Simulation summary

MnPtZn₄ (Cmmm, no. 65) was studied in r²SCAN with spin–orbit coupling, where its orbital moments (spins along c, Mn) equals 0.015 μB and its orbital moments (spins along [1 0.46 0], Mn) equals 0.018 μB.